Calculated properties

We ran PBEsol on a (001)-oriented slab of SnZnCa (around 8 Å in thickness, indices relative to the ordered structure's axes) and found that its density of states within about 0.2 eV of the Fermi level is 0.281 states/eV per atom. When the (3 1 1) L12 Ni$_{3}$Ge surface (space group Pm$\bar{3}$m) (film thickness 4.3 Å) is calculated with HSE06 (remark: doubtful: it includes the strain energy of another functional's geometry), the surface energy is 2.00 J/m2.